DFT results

gallium(II) telluride (GaTe), two-dimensional structure, in the GaSe lattice
functional: DFT (PBE)
IP: 4.49 eV

gallium(II) sulfide (GaS), two-dimensional structure, uniaxial strain εyy = +0.75%, y in-plane and ⊥ shortest lattice vector
functional: DFT (PBEsol)
IP: 6.23 eV

nickel(II) iodide (NiI₂), two-dimensional structure
functional: HSE06 hybrid DFT
IP: 6.40 eV

tungsten disulphide (WS₂), two-dimensional structure, uniaxial strain εyy = +1%, y in-plane and ⊥ shortest lattice vector
functional: r2SCAN meta-GGA
IP: 5.88 eV

In₂SeS, two-dimensional structure
functional: DFT (PBEsol)
remark: doubtful
IP: 6.08 eV

Sn2SeS3, sheet, +1.5% biaxial strain in its plane
functional: HSE06@PBE
IP: 7.13 eV

tin(IV) selenide (SnSe₂), two-dimensional structure
functional: HSE06@PBE
IP: 6.51 eV

molybdenum(VI) oxide (MoO₃), two-dimensional structure, in-plane εxx = εyy = +2%
functional: WC
IP: 8.30 eV

Sn2SSe, sheet
functional: HSE06 hybrid DFT
IP: 4.44 eV

TiZrPtS₆, two-dimensional structure, in-plane εxx = εyy = +1.5%
functional: r2SCAN meta-GGA
IP: 6.60 eV

Sn₂STe, two-dimensional structure, in-plane εxx = εyy = +2%
functional: HSE06@PBE
IP: 4.36 eV

zinc dichloride (ZnCl₂), two-dimensional structure
functional: HSE06@PBE
IP: 8.94 eV

SbAsN₂, two-dimensional structure, in-plane εxx = εyy = +1.5%
functional: LAK
IP: 5.08 eV

Sn₃BaO₄, two-dimensional structure, in the PbSn₃O₄ lattice
functional: DFT (PBEsol)
remark: doubtful
IP: 5.50 eV

W2MoS4Se2, sheet, +4% biaxial strain in its plane
functional: MS2
remark: doubtful
IP: 5.81 eV

lead monoxide (PbO), two-dimensional structure
functional: DFT (PBEsol)
IP: 4.69 eV

ScBi₂SbTe₆, two-dimensional structure
functional: HSE06 hybrid DFT
remark: doubtful
IP: 5.81 eV

GeBi₂Te₄, two-dimensional structure, in-plane εxx = εyy = -1.6%
functional: HSE06@PBE
remark: doubtful
IP: 5.19 eV

MgSnO₂, two-dimensional structure
functional: r2SCAN+rVV10
IP: 5.37 eV

GaSbSeTe₂, two-dimensional structure
functional: TPSS
remark: doubtful
IP: 5.05 eV

GaLiSSe, two-dimensional structure, in the InGaSSe lattice
functional: HSE06 hybrid DFT
remark: doubtful
IP: 3.94 eV

PtSn₂ZrSe₈, two-dimensional structure
functional: DFT (PBE)
IP: 5.76 eV

germanium monotelluride (GeTe), two-dimensional structure
functional: HSE06@PBE
IP: 4.10 eV

Zr₂TeS₂Se, two-dimensional structure, in the Sn₂TeS₂Se lattice
functional: MS2
IP: 5.20 eV

CdCaCl₄, two-dimensional structure, uniaxial strain εyy = -3%, y in-plane and ⊥ shortest lattice vector
functional: r2SCAN meta-GGA
IP: 8.47 eV

Bi₄S₃Te₃, two-dimensional structure, uniaxial strain εyy = +3%, y in-plane and ⊥ shortest lattice vector
functional: HSE06 hybrid DFT
remark: doubtful
IP: 5.69 eV

TiSn2S6, sheet
functional: HSE06 hybrid DFT
IP: 7.04 eV

lead(II) iodide (PbI₂), two-dimensional structure
functional: DFT (PBEsol)
IP: 6.32 eV

indium monosulfide (InS), two-dimensional structure, in-plane εxx = εyy = +1.5%
functional: DFT (PBE)
IP: 6.26 eV

molybdenum ditelluride (MoTe₂), two-dimensional structure, in-plane εxx = εyy = +1.2%
functional: HSE06 hybrid DFT
IP: 5.25 eV

Sn2ZrSe6, sheet
functional: HSE06@PBE
IP: 6.34 eV

Re₂Se₃S, two-dimensional structure
functional: HSE06 hybrid DFT
remark: doubtful
IP: 5.83 eV